Calculations on the (001) surface of ThNi2Si2 in I4/mmm (no spin) with DFT (PBEsol) yield a surface energy γ of 2.04 J/m2.